DFT results

crystal, symmetry, method, shear modulus [GPa], Young's modulus [GPa]
Sr3MgCdSb2Te2, P2/m, r2SCAN+rVV10, 25, 62
Cs3TiS3, P-1, DFT-r2SCAN, 6, 15
BeCoRhO4, P4122, DFT-r2SCAN, 120, 307
NaZn3GaS5, P213, r2SCAN+rVV10, 30, 76
AcAl2, P6/mmm, DFT-PBEsol, 45, 108
CaPdO2, P4/mmm, DFT-r2SCAN, 56, 148
Mg3Hf5O13, P-1, DFT-r2SCAN, 86, 221
Ba2GaNbO6, Fm-3m, DFT-r2SCAN, 92, 234